Computed values

At the HISS level, trigonal TaNb5S6 (P-31m, no. 162) (ε_biax = +3% in the (0001) plane) (remark: doubtful) shows a strain energy Es of 28.09 meV/atom.

At the PET-OMat-S (machine-learned potential) level, rocksaline MgMoN2 (under uniaxial strain of +2% in the [0001] direction, other dimensions fixed) shows a strain energy Es of 5.441 meV/atom and a stress along the uniaxial loading direction (positive for tension) of 8.911 GPa.

According to GGA-PBEsol, orthorhombic strontium hafnium oxide (SrHfO3) (Cmcm, no. 63) (ε_biax = -1.5% in the (010) plane) has a strain energy Es of 4.872 meV/atom and a mean biaxial stress (tension positive) of -3.722 GPa.

According to r²SCAN, monoclinic LuTaS4 (C2/c, no. 15) (under uniaxial strain of +1.5% in the [001] direction, other dimensions fixed) has a strain energy Es of 2.460 meV/atom and a stress along the uniaxial loading direction (positive for tension) of 2.488 GPa.

At the MACE-MPA-0 (machine-learned potential) level, Z-phase TaCrN (ε_biax = -1.5% in the (001) plane) shows a strain energy Es of 9.629 meV/atom and a mean biaxial stress (tension positive) of -9.714 GPa.

At the r²SCAN level, α-elemental boron (R-3m, no. 166) (uniaxially strained by -1.5% along [11-20]) shows a strain energy Es of 2.396 meV/atom and a stress along the uniaxial loading direction (positive for tension) of -7.079 GPa.

According to GGA-PBEsol, tetragonal MgZn3O4 (I-42m, no. 121) (uniaxially strained by +1% along [100]) has a strain energy Es of 0.159 meV/atom and a stress along the uniaxial loading direction (positive for tension) of 0.569 GPa.

According to WC, trigonal Ga5AlP4As2 (P3m1, no. 156) (under uniaxial strain of +2% in the [11-20] direction, other dimensions fixed) has a strain energy Es of 3.500 meV/atom and a stress along the uniaxial loading direction (positive for tension) of 2.607 GPa.

According to GGA-PBEsol, In3Al2AsSb4 (R3m) (-1.5% biaxial strain in the (0001) plane, other dimensions held) has a strain energy Es of 5.364 meV/atom and a mean biaxial stress (tension positive) of -1.906 GPa.

According to SCAN+rVV10, trigonal In5AlAs2Sb4 (P3m1, no. 156) (ε_biax = +2% in the (0001) plane, all other strains zero) has a strain energy Es of 8.436 meV/atom and a mean biaxial stress (tension positive) of 2.270 GPa.

At the GGA-PBEsol level, chalcopyrite LiInTe2 (I-42d) (+2.4% biaxial strain in the (110) plane) shows a strain energy Es of 5.173 meV/atom and a mean biaxial stress (tension positive) of 1.068 GPa.

At the DFT-LDA level, wolframite-type ScTaO4 (P2/c) (-3% uniaxial strain along [010]) shows a strain energy Es of 5.604 meV/atom and a stress along the uniaxial loading direction (positive for tension) of -4.917 GPa.

At the Tersoff (force field) level, wurtzite beryllium monoxide (+5.4% [11-20]/[0001] shear strain) shows a strain energy Es of 10.97 meV/atom and a shear stress τ of 8.693 GPa.

According to MACE-MPA-0 (machine-learned potential), triclinic MgGaAlSeSTe2 (P1, no. 1) (ε_biax = +0.5% in the (010) plane) has a strain energy Es of 0.288 meV/atom and a mean biaxial stress (tension positive) of 0.317 GPa.

At the HSE level, monoclinic wolframite-type cupric tungstate (ε_biax = +3% in the (010) plane, all other strains zero) (remark: not the ground state; doubtful: two programs disagree under PBEsol) shows a strain energy Es of 17.15 meV/atom and a mean biaxial stress (tension positive) of 7.747 GPa.

According to optB86b-vdW, 3R-MoSe2 (R3m) (+0.5% uniaxial strain along [1-100]) has a strain energy Es of 0.227 meV/atom and a stress along the uniaxial loading direction (positive for tension) of 0.799 GPa.